Computed values

crystal  symmetry  system  theory  remark  result
C26H18N4Ni  No. 36  pressure: 3 GPa  TM  -  harmonic average of the effective mass of holes over crystal directions 2.415 m₀
Ca2 H2 O3  No. 164  +1.6% axial strain along [11-20] at fixed cross-section  LDA  doubtful  harmonic average of the effective mass of holes over crystal directions 1.413 m₀
Ag2Bi2ZrO4Se2  I4/mmm  +0.75% biaxial strain in the (001) plane  r2SCAN  -  harmonic average of the effective mass of holes over crystal directions 0.626 m₀; median optical transition energy 4.441 eV; E_strain 1.426 meV per atom; mean in-plane normal stress in the tension-positive convention 1.956 GPa
Li2 O7 Si3  No. 57  -1.6% [100] uniaxial strain  HSE06  doubtful  harmonic average of the effective mass of holes over crystal directions 4.628 m₀
Rb4KH5  R-3m  -  r2SCAN  doubtful  harmonic average of the effective mass of holes over crystal directions 1.021 m₀
Ba2UP2O10  C2/m  -  HLE16  doubtful  harmonic average of the effective mass of holes over crystal directions 4.496 m₀
LiH3N3C3S3Cl  R3m  -  PBEsol  -  harmonic average of the effective mass of holes over crystal directions 1.040 m₀
O6 Sc1 Ta1 Zr1  No. 102  -  r2SCAN  -  harmonic average of the effective mass of holes over crystal directions 2.029 m₀
Li2 Mg1 S4 Si1  No. 82  -  HSE06  doubtful  harmonic average of the effective mass of holes over crystal directions 1.321 m₀
PbHg4S3Se2  Imm2  -  r2SCAN  -  harmonic average of the effective mass of holes over crystal directions 0.167 m₀
Ag3 Al2 In1 Se6  No. 82  -  PBEsol  -  harmonic average of the effective mass of holes over crystal directions 0.250 m₀
Hg1 K2 Se4 Si1  No. 121  -  TPSS  -  harmonic average of the effective mass of holes over crystal directions 1.172 m₀
Ba3 Ga3 O14 Sb1 Si2  No. 150  -  PBEsol  doubtful: two programs disagree under PBEsol  harmonic average of the effective mass of holes over crystal directions 6.728 m₀
Ba1 F6 Sn1  No. 225  -  LDA  doubtful  harmonic average of the effective mass of holes over crystal directions 8.995 m₀
N1 Sc1  No. 136  -  PBEsol  -  harmonic average of the effective mass of holes over crystal directions 1.643 m₀
Ag1 Al1 In1 Li1 S4  No. 82  [001], [100] shear strain component = +1.5%  r2SCAN  doubtful  harmonic average of the effective mass of holes over crystal directions 1.581 m₀
Sc6UO12  R-3  -  PBEsol+SOC  -  harmonic average of the effective mass of holes over crystal directions 3.025 m₀
CdI2-type NiO2  -  [11-20], [1-100] shear strain component = +1.12%  LDA  doubtful  harmonic average of the effective mass of holes over crystal directions 2.998 m₀
Ba2BiTaO6  R-3  -  WC  doubtful  harmonic average of the effective mass of holes over crystal directions 0.410 m₀
C3H12AlN  No. 160  pressure: 3 GPa  r2SCAN+D3(BJ)  doubtful  harmonic average of the effective mass of holes over crystal directions 2.254 m₀
O4 Ru1  No. 15  biaxially strained by +2% in the (001) plane, cell otherwise fixed  LDA  doubtful  harmonic average of the effective mass of holes over crystal directions 2.045 m₀
S4 Se1 Sn3 Te1  -  two-dimensional structure  PBEsol  doubtful  harmonic average of the effective mass of holes over crystal directions 0.496 m₀
CsCl-type MgO  -  pressure: 16 GPa  r2SCAN  -  harmonic average of the effective mass of holes over crystal directions 1.056 m₀
C20H12As4S4  No. 15  -  LDA  -  harmonic average of the effective mass of holes over crystal directions 3.643 m₀